rutile tin dioxide was studied in PBEsol, with the gap widened to HSE06's, where its high-frequency dielectric constant with the band gap corrected to the HSE06 value equals 4.0 and its static relative permittivity εr with the bandgap opened to match HSE06 equals 11.9.